Computed values

Crystal; System; Method; Remark; Quadrupole coupling C_Q of ¹⁷O [MHz]
InGaZnO4 quenched into the amorphous state at 3 K ps⁻¹; "O atom (bonded to 3 In and 1 Zn; 2.66 Å from the defect) at an O vacancy holding one H (charge +1; as H on metal; the missing O was bonded to 2 Ga and 1 Zn; nearest metals Ga at 1.8 Å, Ga at 2.0 Å, Zn at 2.7 Å, Zn at 2.9 Å and Zn at 3.2 Å)"; HSE06 on r2SCAN geometries; "such values missed their lab check; a learned potential made the glass"; -1.57